First-principles data

W3MoS3Se5 (No. 156), (0001) plane strained biaxially by +2% / r2SCAN+D3(BJ) / volume 20 Å³ per atom
AgInSn2 (No. 123) / DFT (LDA) / volume 23 Å³ per atom
CdCuO2 (No. 122) / DFT-r2SCAN / volume 14 Å³ per atom
Ga4PN2Sb (No. 115) / PBEsol+D3(BJ) / volume 17 Å³ per atom